Calculated properties

Task: estimate the sX-LDA result for triclinic C$_{18}$H$_{18}$Br$_{2}$N$_{2}$O$_{2}$ in P$\bar{1}$, no. 2 (at 2 GPa).
Answer: computed E$_{g}$ (direct) 3.889 eV and direction-averaged hole mass m$_{h}$ (harmonic mean) 1.978 m₀